Calculated properties

r2SCAN+D3(BJ) predicts that SiCl2F3I (Cmce, no. 64) has a distance from Cl to its farthest first-shell neighbor of 2.520 Å.
rev-vdW-DF2 predicts that MgSnS3 (R-3, no. 148) has a formation enthalpy of -0.91 eV/atom.
DFT-r2SCAN gives CrNi2Ga (P4/mmm) a c12 of 102.0 GPa, a c13 of 147.7 GPa, a c33 of 202.3 GPa, a c44 of 116.0 GPa, a largest atomic spin magnetic moment of 3.156 Bohr magnetons and an orbital moment m_orb of the most strongly magnetic element of -0.010 Bohr magnetons.
HISS+SOC predicts that TaAg2Al2Ge (I4/mmm, no. 139) has a density of states N(E) averaged over approximately EF ± 0.4 eV of 0.274 states/eV per atom.